Computed values

At the CCSD(T)//ωB97X-D3(BJ) level, gas-phase SnHCl2 fragmenting into SnHCl and atomic chlorine (remark: not checked against measurements) shows a bond dissociation energy at 0 K of 2.38 eV.
According to PBE0-D3(BJ)//ωB97X-D3(BJ), the gas-phase dissociation HfI(NMe2)3 → Hf(NMe2)3 + I (remark: not checked against measurements) has a bond dissociation energy at 0 K of 4.26 eV.
At the B2GP-PLYP-D3(BJ)//ωB97X-D3(BJ) level, the gas-phase dissociation InMe2(OH) → InMe2 + OH (remark: not checked against measurements) shows a bond dissociation energy at 0 K of 3.97 eV.
At the r2SCAN-D4//ωB97X-D3(BJ) level, the gas-phase dissociation MoCl2(NMe2) → MoCl(NMe2) + Cl (remark: not checked against measurements) shows a bond dissociation energy at 0 K of 4.35 eV.
According to B2GP-PLYP-D3(BJ)//ωB97X-D3(BJ), the gas-phase dissociation Hmmp → CH3OCH2C(CH3)OH + CH3 (parent molecule: 1-methoxy-2-methyl-2-propanol) (remark: not checked against measurements) has a bond dissociation energy at 0 K of 3.52 eV.
At the PBE0-D3(BJ)//ωB97X-D3(BJ) level, the gas-phase dissociation TaMeCl4 → TaMeCl3 + Cl (remark: not checked against measurements) shows a bond dissociation energy at 0 K of 3.85 eV.
At the B2GP-PLYP-D3(BJ)//ωB97X-D3(BJ) level, the gas-phase dissociation SiHMe3 → SiHMe2 + CH3 (remark: not checked against measurements) shows a bond dissociation energy at 0 K of 3.79 eV.
According to PBE0-D3(BJ)//ωB97X-D3(BJ), the gas-phase dissociation HfCpBr → HfCp + Br (remark: not checked against measurements; a ground state's spin is unsure) has a bond dissociation energy at 0 K of 4.82 eV.